Calculated properties

[DFT (PBEsol)] TaV3Pt4 (space group Fmm2): volume = 14 Å³ per atom
[HISS] hexagonal As2Cr3Fe3Ge (space group #189), (10-10) facet, 20.4-Å-thick slab: electronic DOS in a window of about ±0.2 eV centered on the Fermi energy = 0.117 states/eV per atom, spin polarisation near the Fermi level = 92.91 %, largest on-site spin moment = 3.647 Bohr magnetons
[HSE06 hybrid DFT] orthorhombic N7Sc4Y3 (space group #44): computed widest gap in the density of states around E_F = 0.987 eV, computed gap between the highest occupied and lowest unoccupied levels = 0.987 eV
[HSE06 hybrid DFT] Zr2CoGa (space group P21/m), (010) surface, 7.5 Å film: computed electronic band gap = 0.0 eV
[r2SCAN+rVV10] RuNi4Al5 (space group P4/mmm), (110) surface, 8.2 Å film: surface energy per unit area = 2.1 J/m2
[WC] antifluorite Li2S, (110) facet, 16.0-Å-thick slab (remark: doubtful: it includes the strain energy of another functional's geometry): surface energy per unit area = 0.6 J/m2
[HSE06 hybrid DFT] trigonal GeTaW (space group #157): electronic DOS in a window of about ±0.4 eV centered on the Fermi energy = 0.284 states/eV per atom
[HSE06 hybrid DFT] tetragonal CrRh8 (space group #139), (100) facet, 8.0-Å-thick slab: computed electronic band gap = 0.0 eV
[HSE06 hybrid DFT] Mg4PtSi2 (space group R-3m): computed electronic band gap = 0.0 eV
[PET-OMat-S (machine-learned potential)] monoclinic Au4Cu3Zn (space group #12), Ni substituting for Cu (next to 8 Au and 4 Zn), site fraction 1/12: substitutional energy = 0.2 eV
[GW (G0W0 from HSE06)] MgZnGa4O8 (space group R3m), neutral Zn-on-Mg antisite, 56-atom cell: computed widest gap in the density of states around E_F = 4.726 eV, computed gap between the highest occupied and lowest unoccupied levels = 4.726 eV; vs expt.: undoped Zn0.5Mg0.5Ga2O4 (alloy, spinel, Fd-3m): optical gap 4.75 eV (single crystal, optical absorption)
[DFT (PBEsol)] trigonal Ge7V10 (space group #162), Al substituting for Ge (6-fold site), dopant: Al, 7.14%: electronic DOS in a window of about ±0.4 eV centered on the Fermi energy = 0.784 states/eV per atom